Simulation summary

Q: What does r²SCAN give for an YFe2Ge2(103) slab (I4/mmm, No. 139) (remark: on (103), O next to Y, H to Ge and Y)?
A: The energy barrier for H2O dissociation from the molecularly adsorbed state (r²SCAN) is 0.74 eV, the r2SCAN final-state (FS) energy of H2O split into neighbouring adsorbates is -0.70 eV and the ETS for H2O dissociation in r2SCAN is -0.089 eV.